DFT results

PET-MAD-S 1.6+D3(BJ) (machine-learned potential) gives BeSe2Zn in No. 122 a V/N of 19.4 Å^3/atom.